crystal, space group, case, method, remark, log₁₀ solubility of F (F/host atomic ratio) at 100 °C, log₁₀ solubility of F (F/host atomic ratio) at 400 °C, log₁₀ solubility of F (F/host atomic ratio) at 800 °C
tungsten (W), Pm-3n, "bound vacancy–fluorine pair, the lowest of the inequivalent W sites, vacancies in equilibrium, under 1 bar each of HF and H2, if no compound forms", RPBE on rescaled r²SCAN geometries, not checked against measurements, -76.2, -43.9, -28.9
cobalt (Co), Fm-3m, "F_{i} defect, ferromagnetic, under 1 bar each of HF and H2, if no compound forms", PBEsol on rescaled RPBE geometries, not checked against measurements, -62.0, -36.3, -24.3